First-principles data

Ag(111) (Fm-3m) contact to CsAgO(110) (I4/m), coincidence cell 2 | r²SCAN+rVV10 with HSE06 band edges (remark: this method failed a lab check: a barrier's change between two metals on one substrate) | Schottky barrier to the conduction band: 0.915 eV | Schottky barrier to the valence band: 1.82 eV
MgGeP$_2$(001) (I-42d) grown on SrTiO$_3$(100) (Pm-3m), coincidence cell 2 | r²SCAN+rVV10 with HSE06 band edges | ΔE$_v$ (MgGeP$_2$ relative to SrTiO$_3$): 2.90 eV | ΔE$_c$ (MgGeP$_2$ relative to SrTiO$_3$): 1.65 eV
brannerite-type CdV2O6 (space group C2/m) | r2SCAN | calculated density: 4.80 g/cc | energy above the convex hull of competing phases: -11 meV atom⁻¹ | cohesive energy: 5.35 eV atom⁻¹ [experimental value: density = 4280 kg/m³]
NaInSe$_2$(10-14) (R-3m) covered by PtCoO$_2$(01-12) (R-3m) | r²SCAN+rVV10 (remark: this method failed a lab check: work of separation) | work per unit area to separate the interface into two free surfaces: 0.821 J m-2
SrO(100) (Fm-3m) covered by Zn(0001) (P6$_3$/mmc) | r²SCAN+rVV10 (remark: this method failed a lab check: work of separation) | work per unit area to separate the interface into two free surfaces: 0.751 J m-2
film of CuPd(110) on MgWO$_4$(010) | r²SCAN+rVV10 with HSE06 band edges | Schottky barrier to the conduction band: 1.18 eV
HfSe$_3$(001) (P2$_1$/m) covered by SrTa$_2$O$_6$(100) (Pnma) | r²SCAN+rVV10 | work per unit area to separate the interface into two free surfaces: 0.377 J m-2 | d$_{min}$ (film–substrate): 3.18 Å | interface dipole (ID): -0.185 eV
Fe$_3$Al$_2$Si$_4$(010) (Cmcm) covered by La(111) (Fm-3m) | r²SCAN+rVV10 | work per unit area to separate the interface into two free surfaces: 3.11 J m-2 | d$_{min}$ (film–substrate): 2.98 Å | work function difference (La minus Fe$_3$Al$_2$Si$_4$): -0.559 eV